Calculated properties

GGA-PBE run on GeSiN2O [Cm], neutral Ge vacancy, under -1.5% of biaxial strain in the (001) plane (on the ordered crystal's own axes), 35-atom cell finished: mean radial displacement of the defect's first coordination shell (positive outward) = 0.124 angstrom, max. displacement of host atoms = 0.442 angstrom